Calculated properties

We ran transition-state theory on HSE06-D3(BJ)//r²SCAN+rVV10 with a CCSD(T) cluster correction on the etch step (*O)3SiF + CF2(g) → (*O)2SiF-CF2-*O (CF2 inserting into the Si-O back bond) on amorphous SiO2 slab terminated with OH at an areal density of 4.1 nm⁻² (initial bond lengths at the reacting Si: Si–F 1.58, Si–O 1.60, 1.61 and 1.63 Å, cleaved bond 1.60 Å, 1.45 nm² supercell) (remark: r2SCAN+rVV10 missed its lab check on barriers; one patch of a glass that a learned potential made; one site of one small amorphous model; the reference surface relaxed to a lower form; the surface is metastable, as it has a lower form) and found that its log10 of the rate of crossing the barrier in s⁻¹ (from the gas at 1 Torr, per free site, 25 °C) is -14.0, its log10 of the rate of crossing the barrier in s⁻¹ (from the gas at 1 Torr, per free site, 250 °C) is -7.7 and its log10 of the rate of crossing the barrier in s⁻¹ (from the gas at 1 Torr, per free site, 600 °C) is -4.2. We ran transition-state theory on rev-vdW-DF2//r²SCAN+rVV10 on the etch step (*Si)SiBr3 + Br(g) → *Si• + SiBr4(g) (Br• breaking the last Si-Si back bond; once the site has reacted with 2 HBr) on Si(111) covered by 1 ML H (one per top Si atom) (surface area of 1.15 nm² per cell) (remark: r2SCAN+rVV10 missed its lab check on barriers; semilocal DFT tends to lower or remove radicals' barriers; the path was followed in a higher electronic state; without the halogen atom's spin-orbit coupling) and found that its log10 of the rate of crossing the barrier in s⁻¹ (from the gas at 1 Torr, per free site, 25 °C) is 3.6, its log10 of the rate of crossing the barrier in s⁻¹ (from the gas at 1 Torr, per free site, 250 °C) is 3.9 and its log10 of the rate of crossing the barrier in s⁻¹ (from the gas at 1 Torr, per free site, 600 °C) is 4.1.